crystal & space group & system & theory & nearest-neighbor Ni-Se distance (charge state 0) [angstrom] & off-centre displacement of the Ni atom at charge 0 [angstrom] & nearest-neighbor Ni-Se distance (charge state -1) [angstrom] & off-centre displacement of the Ni atom at charge -1 [angstrom] & nearest-neighbor Ni-Ge distance (charge state -2) [angstrom] & off-centre displacement of the Ni atom at charge -2 [angstrom] \\
\hline
α-germanium(II) selenide & Pnma, #62 & substitutional nickel impurity at the germanium site (Ni$_{Ge}$) & r²SCAN+rVV10 & 2.34 & 0.42 & 2.28 & 0.92 & 2.22 & 2.89 \\